Simulation summary

compound  symmetry  system  method  remark  result
4H-SiC  P63mc  interstitial Fe, in its lowest form at each charge  DD-r2SCAN  not checked against measurements  lowest principal value of the elastic dipole tensor for q = +1, EF = E_VBM (positive = expansive) 8.8 eV; intermediate principal value of the force dipole tensor (elastic dipole, positive for dilation of the crystal) in the +1 charge state, EF at the valence band top 16.3 eV; maximum eigenvalue of the elastic dipole tensor Pij for q = +1 and EF = E_VBM (positive = expansive) 16.3 eV
amorphous In-Ga-O with In:Ga = 3:1  -  O atom (bonded to 3 In; 3.06 Å from the defect) at interstitial H (charge -1; as a hydroxyl; nearest metals In at 2.6 Å, In at 2.6 Å, In at 3.2 Å, Ga at 3.2 Å and In at 3.3 Å)  HSE06 on r2SCAN geometries  such values missed their lab check; a learned potential made the glass; it may ionize in a larger cell; metals trap two of the electrons, and in HSE06 such forms are almost never as stable as charge +1  ¹⁷O C_Q 4.49 MHz
AlMe2(OiPr) adsorbed on amorphous Al2O3 with 7.2 OH per nm²  -  not dissociated, surface concentration 0.90E14 cm-2  ωB97M-V//r2SCAN+rVV10  not checked against measurements; one small patch, and a learned potential made the glass; counts from the monomer, though the vapour can be largely dimers; the surface is metastable, as it has a lower form; a bond of the surface opens  adsorption energy, defined as E(adsorbate/surface) − E(surface) − E(free adsorbate) -2.64 eV
amorphous In-Zn-O with In:Zn = 1:1  -  O atom (bonded to 2 In and 2 Zn; 2.78 Å from the defect) at interstitial H (charge +1; as a hydroxyl; nearest metals Zn at 2.3 Å, Zn at 2.5 Å, In at 2.7 Å, Zn at 2.7 Å and In at 2.9 Å)  LAK on r2SCAN geometries  such values missed their lab check; a learned potential made the glass; includes a lasting rearrangement of the glass  ¹⁷O C_Q -1.44 MHz
Ca-substituted perovskite BaTiO3 (2 Ca on Ba sites per 8 formula units)  -  single SQS cell, stress σ = 0, SG P4mm, pseudocubic setting with a ≤ b ≤ c  DFT (LDA)  the same calculation in PBEsol on the r2SCAN+rVV10 structure missed its lab check  a-axis high-frequency permittivity ε∞ 6.38; high-frequency dielectric constant along b 6.38; ε∞ along c 5.80
gaseous SiF4(thf)  -  name: tetrafluoro(tetrahydrofuran)silicon  ωB97M-V without VV10//ωB97X-D3(BJ)  -  permanent dipole moment (PDM) 5.20 D
niobium indium carbide MAX phase  -  structure optimized with r2SCAN  DFT-HSE06  -  G/A (ballistic) across (0001) 0.381 ×10¹⁵ S/m²; G/A (ballistic) across (10-10) 0.546 ×10¹⁵ S/m²; G/A (ballistic) across (11-20) 0.541 ×10¹⁵ S/m²; G/A (ballistic) across (10-11) 0.544 ×10¹⁵ S/m²
La_Ga at the 180° (10-10) domain wall in wurtzite GaN  -  IDB* (zigzag) domain wall, total defect charge q = 0, one per 99 Å² of wall area, no bowing or kinks during wall motion  PBEsol on r2SCAN+rVV10 geometries  not checked against measurements  barrier to the wall stepping through the defect in the more favorable direction 3.276 eV; energy barrier for the domain wall to step through the defect in the harder direction 3.570 eV; overall migration barrier of the domain wall past the defect in the easier direction 3.464 eV; highest overall energy barrier for domain-wall motion past the defect in the harder direction 3.570 eV; intrinsic domain-wall motion barrier (no defect) for the same wall area 3.305 eV